First-principles data

At the DFT (PBE) level, the N<sub>O</sub> defect (site 4 of 4) in orthorhombic Ba<sub>2</sub>SrHf<sub>3</sub>O<sub>9</sub> [Cmmm] (1 in 18) shows a net spin moment of the cell of 1 μB and a largest spin moment on one atom of 0.593 μB.
At the optB88-vdW level, a neutral As vacancy (7-fold site) in Ca3In2As4 [Pnnm] (36-atom cell) (remark: doubtful) shows a net spin moment of the cell of 0.323 μB and a largest spin moment on one atom of 0.062 μB.